First-principles data

Formula & Case & Functional & Energy of the quartet relative to the sextet [kJ/mol] \\
\hline
gaseous Mn(tfac)2 & tfac: trifluoroacetylacetonato & ωB97M(2)//PBE0-D3(BJ) & 70.8 \\
gaseous Mn(hfac)2 & hfac: hexafluoroacetylacetonato & ωB97M-V//PBE0-D3(BJ) & 100.3 \\
gaseous Fe(dmamp)3 & dmamp: 1-dimethylamino-2-methyl-2-propoxo & PBE0-D3(BJ) & 61.0 \\
gaseous Fe(dmap)3 & dmap: 1-dimethylamino-2-propoxo & ωB97M(2)//PBE0-D3(BJ) & 20.0 \\
gaseous Fe(mmp)3 & mmp: 1-methoxy-2-methyl-2-propoxo & r2SCAN-D4//PBE0-D3(BJ) & 41.0 \\